Relaxed structures from a DFT study of H on O's site in a stack of amorphous Al2O3 between TiN(001) electrodes with 5.2 more O per nm²

They can include metastable forms and reference structures, such as a clean host or a free molecule. Learned potentials proposed many of the starting structures, and made any amorphous part.

A periodic cell (Al68HN65O113Ti65), relaxed in HSE06:
312
Lattice="10.79 0 0 0 10.79 0 0.1492 -0.0123 27.499" pbc="T T T"
Ti 6.33 5.933 0.015
Ti 8.83 4.128 0.085
Ti 2.291 5.028 0.123
N 4.317 5.458 0.149
Ti 10.615 6.821 0.148
Ti 8.069 8.487 0.123
N 0.969 0.532 0.172
N 5.137 1.311 0.201
N 9.297 2.178 0.181
N 2.665 2.971 0.192
N 6.807 3.823 0.202
N 0.164 4.607 0.166
N 8.47 6.352 0.174
N 5.929 7.938 0.243
N 10.113 8.825 0.233
N 3.476 9.613 0.245
N 7.618 10.45 0.198
N 1.823 7.147 0.288
N 9.7 0.101 2.211
N 3.07 0.918 2.24
N 7.21 1.743 2.236
N 0.579 2.578 2.219
N 8.871 4.238 2.174
N 2.244 5.052 2.226
N 6.378 5.899 2.192
N 10.539 6.732 2.229
N 8.036 8.397 2.211
N 1.412 9.238 2.238
Ti 0.948 0.52 2.265
Ti 5.162 1.37 2.252
Ti 9.274 2.109 2.275
Ti 2.711 2.95 2.273
N 4.725 3.393 2.251
Ti 6.737 3.821 2.262
Ti 0.176 4.595 2.267
Ti 4.346 5.436 2.295
Ti 8.417 6.342 2.25
Ti 1.889 7.177 2.304
N 3.89 7.551 2.26
Ti 5.884 7.943 2.274
Ti 10.163 8.891 2.302
Ti 3.44 9.665 2.279
N 5.548 10.043 2.255
Ti 7.661 10.465 2.284
N 0.996 0.51 4.348
N 5.138 1.332 4.344
N 9.295 2.167 4.346
N 2.648 2.995 4.346
Ti 8.925 4.237 4.344
N 0.162 4.659 4.343
Ti 2.18 5.089 4.349
Ti 6.415 5.907 4.349
N 8.461 6.318 4.344
Ti 10.513 6.681 4.323
Ti 8.018 8.411 4.329
Ti 9.695 0.127 4.352
Ti 3.092 0.884 4.384
Ti 7.199 1.733 4.37
Ti 0.592 2.634 4.373
Ti 4.705 3.387 4.411
N 6.802 3.82 4.362
N 4.308 5.488 4.377
N 1.813 7.15 4.372
Ti 3.916 7.596 4.406
N 5.977 7.977 4.354
N 10.113 8.811 4.366
Ti 1.419 9.195 4.359
N 3.478 9.629 4.355
Ti 5.548 10.055 4.379
N 7.63 10.477 4.362
Ti 0.939 0.472 6.437
Ti 5.182 1.375 6.429
Ti 9.281 2.134 6.43
Ti 2.673 2.995 6.425
Ti 0.159 4.691 6.409
Ti 8.468 6.384 6.432
Ti 5.978 7.953 6.421
Ti 3.436 9.648 6.42
Ti 7.701 10.43 6.43
N 9.707 0.093 6.488
N 3.065 0.921 6.489
N 7.228 1.744 6.499
N 0.577 2.594 6.498
N 4.724 3.409 6.537
Ti 6.776 3.865 6.472
N 8.887 4.253 6.495
N 2.221 5.076 6.508
Ti 4.323 5.462 6.484
N 6.4 5.921 6.509
N 10.525 6.739 6.458
Ti 1.785 7.169 6.465
N 3.897 7.569 6.518
N 8.043 8.403 6.491
Ti 10.133 8.824 6.468
N 1.401 9.224 6.493
N 5.564 10.05 6.501
N 1.019 0.512 8.466
N 5.138 1.347 8.484
N 9.312 2.177 8.474
N 2.656 2.992 8.504
N 6.817 3.821 8.526
N 4.315 5.498 8.534
N 8.445 6.367 8.503
N 1.775 7.149 8.483
N 6.001 7.992 8.533
N 10.097 8.826 8.526
N 3.488 9.632 8.504
N 7.654 10.479 8.533
Ti 3.056 0.868 8.628
Ti 4.628 3.341 8.632
Ti 8.957 4.207 8.629
N 0.139 4.704 8.571
Ti 3.938 7.64 8.628
Ti 7.223 1.682 8.673
Ti 0.625 2.607 8.687
Ti 2.136 5.126 8.736
Ti 6.492 5.98 8.682
Ti 5.563 10.059 8.695
Ti 1.397 9.19 8.793
Ti 9.772 0.138 8.851
Ti 7.983 8.494 8.903
Ti 10.415 6.786 8.964
O 9.966 0.207 10.526
O 3.079 0.919 10.508
O 7.154 1.925 10.473
O 4.813 3.624 10.547
O 8.688 4.129 10.523
O 2.486 5.174 10.533
O 6.299 5.613 10.466
O 3.911 7.355 10.495
O 1.55 9.036 10.492
O 0.654 2.699 10.605
O 5.622 10.145 10.599
Al 6.812 3.804 10.724
Al 4.404 5.582 10.705
O 10.121 6.951 10.679
O 7.893 8.577 10.824
Al 10.05 3.501 11.489
Al 2.641 8.152 11.513
Al 4.371 0.178 11.623
Al 2.089 1.959 11.634
Al 9.261 7.998 11.843
Al 6.813 9.694 11.972
Al 10.049 0.138 12.325
Al 7.322 1.561 12.254
Al 1.852 5.157 12.256
O 3.631 9.416 12.282
O 8.185 10.766 12.351
O 9.167 2.278 12.458
O 6.47 3.182 12.454
O 2.557 3.481 12.519
Al 4.615 3.458 12.497
O 0.128 4.653 12.487
O 4.49 5.337 12.459
O 1.953 6.925 12.546
O 1.06 0.872 12.561
O 3.968 1.638 12.616
O 10.401 9.166 12.56
O 5.866 0.382 12.881
O 6.099 8.555 13.204
O 8.676 7.782 13.543
Al 4.429 8.746 13.72
O 10.088 0.567 14.203
Al 9.464 2.464 14.209
Al 10.434 8.418 14.208
Al 4.488 0.966 14.284
Al 1.036 1.13 14.302
O 4.48 3.834 14.318
O 1.935 5.105 14.273
Al 4.858 5.639 14.287
O 9.096 4.222 14.422
Al 10.866 4.715 14.387
O 6.631 6.07 14.444
O 3.855 7.207 14.363
O 0.431 2.826 14.538
Al 2.74 3.528 14.498
O 10.782 6.635 14.525
Al 1.984 6.959 14.499
Al 7.162 7.908 14.488
O 1.504 8.726 14.468
O 2.801 1.739 14.746
O 3.965 10.089 14.792
O 8.181 1.654 15.111
Al 7.879 5.129 15.284
O 7.494 9.771 15.335
Al 8.96 10.757 15.479
Al 2.409 9.689 15.596
O 5.334 1.475 15.785
O 9.941 9.187 15.758
O 1.38 0.29 15.873
Al 6.849 2.267 15.983
O 6.141 7.913 16.116
O 7.029 3.956 16.291
O 4.55 5.561 16.314
O 8.745 6.322 16.295
Al 10.592 6.477 16.335
O 2.594 3.493 16.393
O 0.095 4.746 16.407
O 1.541 6.982 16.388
Al 2.248 1.694 16.585
Al 6.854 9.32 16.889
O 2.924 8.96 17.113
Al 5.537 6.673 17.175
O 9.178 0.281 17.346
Al 3.773 4.405 17.357
H 0.9 2.268 17.452
Al 1.09 3.993 17.617
Al 9.809 9.334 17.579
O 3.411 1.098 17.746
O 6.98 1.73 17.711
Al 5.216 1.318 17.802
Al 1.492 8.03 17.781
O 5.604 10.162 17.823
O 10.316 7.525 17.852
O 8.094 8.611 17.939
Al 8.406 6.818 17.987
O 5.005 3.351 18.078
O 6.851 5.884 18.081
Al 6.852 3.985 18.159
Al 4.192 9.165 18.236
O 0.731 9.643 18.165
O 8.642 3.418 18.413
O 2.428 4.949 18.378
Al 8.612 1.607 18.461
O 4.73 7.51 18.504
O 0.305 3.757 19.289
O 1.475 7.242 19.398
Al 3.221 1.071 19.548
O 9.242 6.091 19.466
O 5.089 1.15 19.664
Al 9.457 4.319 19.685
O 1.446 1.107 19.794
O 3.668 9.924 19.752
Al 0.707 10.308 19.794
O 6.588 3.847 19.913
Al 10.52 7.37 19.9
O 4.354 5.317 19.951
Al 2.662 5.956 19.956
O 9.958 9.249 20.038
O 9.129 1.151 20.112
O 3.198 2.757 20.226
Al 4.818 3.554 20.203
Al 5.128 6.917 20.244
Al 5.56 10.312 20.367
Al 1.484 3.13 20.529
O 6.09 8.537 20.472
O 3.573 7.457 21.034
O 1.784 4.923 21.123
Al 8.781 10.263 21.113
O 7.043 0.093 21.296
O 8.867 3.815 21.305
O 6.516 6.215 21.332
O 1.529 9.753 21.288
Al 3.244 9.147 21.538
Al 6.931 4.388 21.567
O 10.688 6.827 21.648
Al 9.604 2.091 21.742
O 0.51 2.637 21.93
Al 6.944 7.844 21.859
O 5.371 3.463 21.975
O 8.498 8.63 22.031
O 4.732 10.153 21.974
O 9.905 0.277 22.275
Al 0.99 5.651 22.477
Al 5.966 0.364 22.777
Al 0.697 10.391 22.761
Al 9.767 7.725 22.877
O 7.315 4.637 23.314
O 2.859 9.441 23.414
O 1.617 0.928 23.531
O 4.691 1.377 23.511
O 8.992 2.42 23.465
O 0.213 8.824 23.511
Al 4.504 3.329 23.585
O 2.753 3.568 23.553
O 0.13 4.549 23.647
O 1.995 6.641 23.578
O 6.42 7.747 23.566
Al 1.233 2.729 23.658
Al 9.014 4.303 23.734
O 9.016 6.435 23.784
O 4.71 5.27 23.853
O 7.299 10.61 23.873
Al 3.256 0.36 24.003
Al 6.303 5.947 24.012
Al 1.788 8.288 24.244
Al 8.487 1.065 24.529
Al 3.224 5.782 24.581
Al 6.947 9.031 24.721
O 9.684 0.25 25.537
O 0.688 2.872 25.5
O 4.855 3.312 25.478
Al 0.332 4.756 25.545
O 3.742 7.242 25.548
O 9.201 4.512 25.59
Al 8.754 6.471 25.575
O 3.233 0.707 25.703
O 7.416 1.806 25.693
O 6.908 6.01 25.67
O 8.228 8.281 25.69
O 5.664 9.685 25.696
O 2.126 5.081 25.767
O 10.625 6.542 25.82
O 1.576 9.032 25.78
Ti 4.877 3.359 27.169
Ti 9.85 0.117 27.28
Ti 0.75 2.525 27.327
Ti 3.971 7.512 27.278
Ti 3.231 0.89 27.4
Ti 7.323 1.697 27.408
Ti 5.639 9.971 27.425
Ti 1.56 9.243 27.478

A periodic cell (Al68HN65O113Ti65), relaxed in HSE06:
312
Lattice="10.79 0 0 0 10.79 0 0.1492 -0.0123 27.499" pbc="T T T"
Ti 6.301 5.96 0.002
Ti 8.809 4.131 0.088
Ti 2.286 5.042 0.112
N 4.298 5.489 0.097
Ti 10.608 6.829 0.141
Ti 8.077 8.504 0.11
N 0.959 0.55 0.17
N 5.129 1.318 0.188
N 9.285 2.185 0.167
N 2.658 2.98 0.183
N 6.792 3.83 0.187
N 0.148 4.614 0.156
N 8.462 6.362 0.159
N 5.909 7.947 0.216
N 10.098 8.835 0.223
N 3.465 9.615 0.225
N 7.605 10.456 0.176
N 1.81 7.164 0.264
N 9.689 0.108 2.196
N 3.06 0.924 2.225
Ti 5.152 1.37 2.239
N 7.199 1.749 2.218
N 0.568 2.585 2.201
N 4.714 3.403 2.228
Ti 6.721 3.832 2.245
N 8.858 4.244 2.159
N 2.233 5.06 2.209
N 6.365 5.909 2.168
Ti 8.405 6.356 2.233
N 10.529 6.739 2.216
N 3.877 7.558 2.243
N 8.025 8.406 2.194
N 1.401 9.245 2.231
N 5.537 10.048 2.232
Ti 0.938 0.533 2.258
Ti 9.262 2.109 2.263
Ti 2.703 2.964 2.26
Ti 0.165 4.598 2.251
Ti 4.331 5.456 2.281
Ti 1.879 7.179 2.294
Ti 5.871 7.95 2.251
Ti 10.148 8.902 2.293
Ti 3.433 9.662 2.265
Ti 7.649 10.467 2.269
Ti 9.686 0.129 4.336
N 0.987 0.514 4.339
N 5.129 1.336 4.33
N 9.286 2.172 4.334
N 2.639 2.999 4.335
N 6.792 3.824 4.344
Ti 8.911 4.244 4.325
N 0.153 4.662 4.33
Ti 2.175 5.094 4.329
Ti 6.404 5.902 4.325
N 8.451 6.321 4.328
Ti 10.505 6.685 4.309
N 5.966 7.981 4.336
Ti 8.01 8.409 4.312
Ti 1.411 9.199 4.344
N 3.469 9.633 4.341
N 7.62 10.48 4.346
Ti 3.087 0.885 4.366
Ti 7.186 1.742 4.352
Ti 0.582 2.636 4.356
Ti 4.699 3.387 4.387
N 4.299 5.491 4.358
N 1.805 7.154 4.358
Ti 3.902 7.604 4.387
N 10.104 8.814 4.355
Ti 5.535 10.065 4.358
Ti 0.934 0.479 6.428
Ti 5.168 1.371 6.412
Ti 9.28 2.129 6.418
Ti 2.661 2.996 6.413
Ti 0.152 4.685 6.398
Ti 8.463 6.385 6.416
N 10.517 6.739 6.443
Ti 1.777 7.164 6.449
Ti 5.97 7.95 6.407
Ti 3.427 9.647 6.406
Ti 7.695 10.431 6.416
N 9.701 0.094 6.474
N 3.058 0.922 6.478
N 7.22 1.744 6.479
N 0.57 2.594 6.484
N 4.716 3.409 6.517
Ti 6.77 3.867 6.453
N 8.878 4.253 6.478
N 2.213 5.076 6.49
Ti 4.312 5.464 6.466
N 6.392 5.919 6.487
N 3.889 7.568 6.502
N 8.036 8.403 6.479
Ti 10.126 8.831 6.456
N 1.394 9.225 6.478
N 5.555 10.049 6.471
N 1.017 0.512 8.459
N 5.129 1.344 8.469
N 9.308 2.173 8.46
N 2.65 2.989 8.491
N 6.809 3.82 8.499
N 4.311 5.495 8.509
N 8.438 6.362 8.487
N 1.772 7.147 8.465
N 5.994 7.982 8.502
N 10.091 8.824 8.511
N 3.478 9.629 8.485
N 7.649 10.475 8.512
Ti 3.052 0.867 8.644
Ti 4.629 3.334 8.63
Ti 8.941 4.212 8.622
N 0.134 4.698 8.556
Ti 3.934 7.632 8.62
Ti 7.222 1.685 8.654
Ti 0.614 2.604 8.688
Ti 2.134 5.127 8.727
Ti 6.481 5.968 8.672
Ti 5.549 10.055 8.682
Ti 1.401 9.185 8.785
Ti 9.772 0.131 8.854
Ti 10.412 6.779 8.949
Ti 7.982 8.483 8.867
O 7.165 1.921 10.446
O 9.994 0.191 10.524
O 3.091 0.916 10.529
O 4.816 3.619 10.519
O 8.671 4.128 10.51
O 2.484 5.19 10.506
O 6.292 5.605 10.457
O 3.914 7.339 10.485
O 1.555 9.014 10.482
O 5.591 10.054 10.528
O 0.619 2.67 10.591
Al 6.792 3.791 10.745
Al 4.403 5.564 10.711
O 10.125 6.944 10.664
O 7.905 8.563 10.794
Al 10.027 3.486 11.48
Al 2.641 8.127 11.509
Al 4.413 0.162 11.632
Al 2.056 1.929 11.65
Al 9.27 7.998 11.824
Al 6.847 9.681 11.927
Al 7.325 1.521 12.223
Al 1.867 5.1 12.249
Al 10.093 0.122 12.342
O 3.632 9.396 12.274
O 8.254 10.729 12.348
O 6.437 3.151 12.447
O 2.603 3.455 12.393
O 9.128 2.286 12.45
Al 4.553 3.413 12.527
O 0.124 4.633 12.465
O 4.491 5.31 12.466
O 1.965 6.882 12.54
O 1.027 0.885 12.622
O 10.428 9.139 12.556
O 5.954 0.33 12.67
O 4.03 1.587 12.676
O 6.108 8.543 13.183
O 8.672 7.772 13.529
Al 4.443 8.739 13.698
O 10.067 0.589 14.239
Al 9.4 2.466 14.201
Al 10.427 8.391 14.193
O 1.916 5.052 14.258
Al 4.836 5.617 14.281
Al 4.259 1.044 14.408
Al 1.019 1.207 14.414
O 4.431 3.82 14.359
O 9.041 4.237 14.406
Al 10.829 4.692 14.356
O 3.854 7.201 14.365
O 6.604 6.067 14.458
O 10.767 6.606 14.524
Al 1.981 6.914 14.472
Al 7.15 7.896 14.471
O 1.496 8.676 14.456
O 0.327 2.861 14.558
O 2.685 1.771 14.665
Al 2.711 3.514 14.744
O 3.964 10.084 14.778
O 8.096 1.641 15.081
Al 7.848 5.126 15.295
O 7.45 9.75 15.334
Al 8.901 10.753 15.431
Al 2.42 9.655 15.54
O 9.9 9.176 15.728
O 5.249 1.479 15.837
O 1.348 0.192 15.907
Al 6.782 2.261 15.973
O 6.115 7.896 16.131
O 6.984 3.95 16.299
O 8.723 6.328 16.307
Al 10.582 6.455 16.329
O 4.515 5.542 16.353
O 1.545 6.946 16.377
O 2.505 3.564 16.509
O 10.821 4.738 16.457
Al 6.821 9.305 16.891
O 2.885 8.977 17.124
Al 5.498 6.661 17.185
O 9.128 0.267 17.321
H 0.635 2.172 17.418
Al 3.711 4.417 17.419
Al 9.752 9.321 17.522
Al 1.528 0.776 17.575
Al 1.112 3.983 17.589
O 6.918 1.748 17.718
Al 1.465 8.017 17.741
O 3.318 0.952 17.828
Al 5.11 1.325 17.778
O 10.366 7.582 17.833
O 8.079 8.589 17.937
O 5.596 10.152 17.853
Al 8.348 6.793 17.982
O 4.93 3.326 18.137
O 6.81 5.867 18.103
O 0.711 9.78 18.099
Al 6.822 3.938 18.157
Al 4.169 9.173 18.251
Al 8.568 1.59 18.447
O 8.63 3.393 18.393
O 2.394 5.011 18.471
O 4.698 7.51 18.52
O 0.328 3.746 19.292
O 9.262 6.073 19.407
O 1.481 7.367 19.419
O 1.448 0.908 19.476
Al 3.264 1.023 19.631
Al 9.462 4.293 19.642
O 5.088 1.16 19.693
O 3.701 9.898 19.806
O 6.585 3.821 19.91
Al 10.504 7.347 19.892
Al 0.685 10.174 19.873
O 4.363 5.31 19.983
Al 2.703 6.067 19.978
O 9.97 9.191 20.033
O 9.148 1.121 20.086
Al 4.807 3.525 20.197
Al 5.174 6.903 20.244
O 3.136 2.707 20.291
Al 5.595 10.299 20.364
O 6.136 8.524 20.464
Al 1.524 3.379 20.581
O 3.61 7.459 21.044
O 1.795 5.05 21.149
Al 8.798 10.271 21.127
O 7.068 0.106 21.288
O 8.894 3.792 21.266
O 6.561 6.208 21.324
O 1.589 9.801 21.333
Al 6.939 4.372 21.555
O 10.64 6.841 21.637
Al 3.296 9.142 21.588
Al 9.661 2.089 21.715
O 0.579 2.647 21.885
Al 6.986 7.841 21.863
O 5.37 3.458 21.969
O 4.786 10.137 21.987
O 8.523 8.662 22.056
O 9.994 0.264 22.228
Al 0.929 5.704 22.497
Al 5.991 0.379 22.777
Al 0.751 10.361 22.846
Al 9.795 7.761 22.92
O 7.33 4.621 23.298
O 9.027 2.403 23.437
O 2.906 9.45 23.444
O 1.658 0.955 23.537
O 4.703 1.39 23.499
O 1.989 6.625 23.541
O 0.296 8.786 23.544
Al 4.531 3.338 23.592
O 2.769 3.653 23.571
O 10.911 4.54 23.631
O 6.43 7.751 23.553
Al 1.258 2.752 23.67
Al 9.018 4.282 23.744
O 9.014 6.45 23.779
O 4.734 5.282 23.85
O 7.319 10.623 23.867
Al 3.287 0.368 24.03
Al 6.327 5.949 23.997
Al 1.965 8.226 24.366
Al 8.494 1.08 24.538
Al 3.178 5.682 24.507
Al 6.948 9.04 24.713
O 3.536 7.305 25.437
O 9.694 0.259 25.521
O 0.686 2.877 25.488
O 4.855 3.317 25.467
O 9.194 4.51 25.578
Al 0.314 4.753 25.561
Al 8.751 6.479 25.573
O 3.246 0.74 25.712
O 7.413 1.831 25.674
O 6.909 6.02 25.654
O 8.231 8.293 25.674
O 5.646 9.686 25.666
O 2.103 5.074 25.761
O 10.621 6.543 25.81
O 1.547 9.131 25.78
Ti 4.873 3.369 27.163
Ti 3.908 7.524 27.207
Ti 9.84 0.132 27.273
Ti 0.74 2.528 27.332
Ti 3.226 0.907 27.413
Ti 7.313 1.703 27.397
Ti 5.621 9.966 27.407
Ti 1.536 9.268 27.482

A periodic cell (Al68N65O114Ti65), relaxed in HSE06:
312
Lattice="10.79 0 0 0 10.79 0 0.1492 -0.0123 27.499" pbc="T T T"
Ti 8.824 4.129 0.06
Ti 2.279 5.017 0.113
Ti 10.606 6.818 0.14
Ti 8.066 8.48 0.11
N 0.968 0.527 0.159
N 5.138 1.304 0.195
N 9.295 2.175 0.174
N 2.659 2.968 0.184
N 6.808 3.819 0.193
N 0.153 4.6 0.168
N 4.31 5.455 0.151
N 8.462 6.346 0.172
N 5.926 7.93 0.236
N 10.113 8.82 0.225
N 3.474 9.603 0.236
N 7.619 10.443 0.193
N 1.82 7.137 0.284
N 9.7 0.095 2.204
N 3.07 0.912 2.234
Ti 5.163 1.364 2.246
N 7.208 1.738 2.23
N 0.578 2.572 2.214
N 4.724 3.386 2.242
N 8.868 4.234 2.17
N 2.241 5.045 2.223
N 6.377 5.894 2.189
Ti 8.415 6.339 2.249
N 10.536 6.726 2.227
N 8.036 8.391 2.206
N 1.412 9.231 2.233
N 5.547 10.035 2.248
Ti 0.944 0.516 2.259
Ti 9.274 2.1 2.267
Ti 2.709 2.946 2.269
Ti 6.738 3.82 2.258
Ti 0.169 4.585 2.264
Ti 4.343 5.432 2.289
Ti 1.891 7.164 2.298
N 3.888 7.544 2.265
Ti 5.881 7.932 2.267
Ti 10.163 8.889 2.297
Ti 3.438 9.656 2.272
Ti 7.666 10.456 2.278
Ti 9.699 0.119 4.348
N 0.998 0.503 4.345
N 5.139 1.326 4.34
N 9.296 2.16 4.342
N 2.648 2.988 4.344
Ti 8.925 4.233 4.34
N 0.163 4.652 4.342
Ti 2.18 5.083 4.345
Ti 6.416 5.896 4.348
N 8.461 6.31 4.341
Ti 10.513 6.673 4.319
Ti 8.019 8.401 4.322
Ti 3.094 0.875 4.376
Ti 7.2 1.729 4.363
Ti 0.59 2.627 4.364
Ti 4.708 3.378 4.399
N 6.803 3.813 4.356
N 4.309 5.48 4.372
N 1.815 7.142 4.369
Ti 3.917 7.592 4.401
N 5.977 7.97 4.351
N 10.114 8.804 4.362
Ti 1.425 9.187 4.355
N 3.479 9.622 4.351
Ti 5.544 10.05 4.368
N 7.631 10.47 4.357
Ti 0.944 0.47 6.436
Ti 5.183 1.366 6.424
Ti 9.287 2.124 6.428
Ti 2.675 2.989 6.423
Ti 0.166 4.677 6.411
Ti 8.473 6.379 6.43
Ti 5.982 7.944 6.42
Ti 3.439 9.64 6.416
Ti 7.704 10.42 6.426
N 9.711 0.086 6.484
N 3.069 0.914 6.485
N 7.231 1.737 6.492
N 0.581 2.586 6.492
N 4.727 3.401 6.532
Ti 6.777 3.857 6.464
N 8.89 4.244 6.49
N 2.224 5.067 6.502
Ti 4.321 5.454 6.479
N 6.403 5.912 6.504
N 10.529 6.731 6.454
Ti 1.787 7.158 6.464
N 3.899 7.56 6.515
N 8.047 8.394 6.483
Ti 10.136 8.82 6.467
N 1.405 9.217 6.489
N 5.567 10.041 6.487
N 1.029 0.507 8.466
N 5.144 1.338 8.478
N 9.32 2.171 8.469
N 2.66 2.983 8.499
N 6.82 3.813 8.515
N 4.317 5.489 8.525
N 8.448 6.358 8.499
N 1.782 7.14 8.48
N 6.005 7.982 8.522
N 10.101 8.816 8.521
N 3.494 9.624 8.497
N 7.658 10.468 8.526
Ti 3.064 0.864 8.647
Ti 4.64 3.334 8.648
Ti 8.956 4.199 8.636
N 0.144 4.691 8.566
Ti 3.941 7.627 8.635
Ti 7.227 1.677 8.677
Ti 0.63 2.596 8.717
Ti 6.492 5.966 8.681
Ti 5.565 10.049 8.706
Ti 2.148 5.117 8.75
Ti 1.409 9.185 8.797
Ti 9.778 0.127 8.852
Ti 7.991 8.482 8.913
Ti 10.42 6.778 8.962
O 9.99 0.197 10.518
O 3.11 0.921 10.518
O 7.171 1.918 10.463
O 4.819 3.613 10.534
O 8.691 4.125 10.518
O 2.495 5.164 10.529
O 6.302 5.601 10.463
O 3.918 7.343 10.492
O 1.571 9.027 10.488
O 0.653 2.687 10.605
O 5.621 10.098 10.568
Al 6.814 3.794 10.747
Al 4.411 5.572 10.728
O 10.124 6.942 10.668
O 7.906 8.558 10.81
Al 10.051 3.502 11.509
Al 2.654 8.147 11.531
Al 4.412 0.168 11.648
Al 2.108 1.939 11.665
Al 9.27 7.982 11.852
Al 6.835 9.689 11.977
Al 10.078 0.117 12.331
Al 7.34 1.539 12.256
Al 1.864 5.134 12.279
O 3.657 9.405 12.282
O 8.229 10.744 12.326
O 6.462 3.163 12.448
O 9.153 2.284 12.455
Al 4.601 3.44 12.535
O 2.585 3.466 12.494
O 0.134 4.66 12.479
O 4.504 5.318 12.471
O 1.971 6.903 12.533
O 10.425 9.143 12.542
O 1.064 0.853 12.563
O 3.986 1.605 12.661
O 5.922 0.365 12.777
O 6.116 8.549 13.201
O 8.678 7.779 13.536
Al 4.452 8.738 13.729
O 10.085 0.558 14.195
Al 9.46 2.467 14.212
Al 10.461 8.417 14.201
Al 1.033 1.128 14.32
O 4.468 3.816 14.338
O 1.946 5.093 14.268
Al 4.853 5.624 14.325
Al 4.39 1.002 14.376
O 9.087 4.228 14.417
Al 10.864 4.712 14.418
O 3.862 7.2 14.361
O 1.532 8.713 14.423
O 0.421 2.836 14.481
O 6.623 6.074 14.46
O 10.794 6.64 14.508
Al 1.989 6.949 14.498
Al 7.171 7.912 14.507
Al 2.724 3.513 14.589
O 2.755 1.729 14.75
O 3.985 10.083 14.793
O 8.169 1.641 15.091
Al 7.883 5.139 15.294
O 7.502 9.745 15.325
Al 8.964 10.743 15.475
Al 2.422 9.661 15.581
O 1.377 0.222 15.84
O 5.34 1.478 15.812
O 9.955 9.166 15.752
Al 6.862 2.268 15.994
O 6.12 7.924 16.128
O 7.028 3.962 16.284
O 4.512 5.552 16.334
O 8.737 6.358 16.286
Al 10.59 6.516 16.328
O 2.583 3.447 16.413
O 0.09 4.798 16.384
O 1.539 7.024 16.376
Al 2.062 1.648 16.727
Al 6.859 9.329 16.897
O 2.939 8.966 17.114
Al 5.509 6.672 17.182
O 9.136 0.248 17.324
Al 3.711 4.383 17.375
O 0.632 2.236 17.489
Al 9.814 9.339 17.579
O 7.019 1.795 17.733
Al 0.94 3.938 17.665
O 3.396 1.087 17.769
Al 5.215 1.355 17.814
Al 1.506 8.046 17.79
O 5.627 10.191 17.844
O 10.325 7.535 17.868
O 8.095 8.612 17.941
Al 8.377 6.827 17.986
O 4.99 3.358 18.101
O 6.835 5.883 18.066
Al 6.862 3.969 18.157
Al 4.202 9.199 18.235
O 0.74 9.658 18.177
Al 8.764 1.679 18.398
O 8.66 3.496 18.432
O 2.361 4.917 18.393
O 4.732 7.54 18.51
O 0.254 3.908 19.434
O 1.482 7.253 19.404
O 9.182 6.161 19.498
Al 3.225 1.102 19.567
O 5.092 1.184 19.681
Al 9.403 4.397 19.747
O 3.687 9.938 19.766
Al 0.715 10.331 19.803
O 1.474 1.111 19.918
O 6.599 3.878 19.92
O 4.351 5.338 19.918
Al 2.643 5.932 19.933
Al 10.513 7.395 19.877
O 9.956 9.28 20.037
O 9.172 1.202 20.102
O 3.198 2.791 20.234
Al 4.821 3.569 20.169
Al 5.113 6.939 20.244
Al 5.568 10.338 20.357
Al 1.478 3.158 20.527
O 6.094 8.563 20.476
O 3.588 7.474 21.058
Al 8.791 10.297 21.094
O 1.843 4.935 21.175
O 7.056 0.128 21.289
O 1.529 9.725 21.292
O 8.852 3.877 21.388
O 6.495 6.236 21.355
Al 3.258 9.16 21.523
Al 6.903 4.413 21.578
O 10.681 6.848 21.633
Al 9.626 2.108 21.732
Al 6.946 7.868 21.852
O 0.521 2.675 21.959
O 5.359 3.475 21.963
O 8.494 8.664 22.037
O 4.738 10.19 21.983
O 9.92 0.295 22.275
Al 0.973 5.678 22.456
Al 0.718 10.408 22.748
Al 5.979 0.403 22.757
Al 9.77 7.754 22.86
O 7.291 4.647 23.332
O 2.872 9.448 23.419
O 1.653 0.957 23.515
O 4.704 1.413 23.517
O 8.993 2.422 23.459
O 0.219 8.843 23.514
Al 4.531 3.348 23.576
O 2.767 3.667 23.639
O 10.915 4.571 23.646
O 1.976 6.634 23.58
O 6.42 7.769 23.565
Al 1.253 2.758 23.654
Al 9.008 4.308 23.656
O 4.724 5.266 23.844
O 9.013 6.455 23.763
O 7.295 10.63 23.872
Al 3.282 0.361 23.981
Al 6.294 5.975 23.995
Al 1.797 8.285 24.222
Al 8.497 1.07 24.511
Al 3.174 5.658 24.51
Al 6.95 9.049 24.705
O 9.685 0.249 25.534
O 0.681 2.87 25.495
O 4.864 3.319 25.488
Al 0.303 4.759 25.526
Al 8.747 6.471 25.545
O 3.735 7.167 25.532
O 9.188 4.517 25.575
O 3.242 0.7 25.692
O 7.426 1.801 25.692
O 6.9 6.024 25.665
O 8.223 8.286 25.688
O 5.663 9.681 25.696
O 2.089 5.082 25.784
O 10.608 6.545 25.821
O 1.594 9.005 25.777
Ti 4.877 3.36 27.172
Ti 3.962 7.484 27.227
Ti 9.853 0.108 27.27
Ti 0.747 2.522 27.311
Ti 3.228 0.886 27.384
Ti 7.32 1.692 27.399
Ti 5.631 9.962 27.421
Ti 6.487 5.92 27.495
Ti 1.563 9.236 27.467
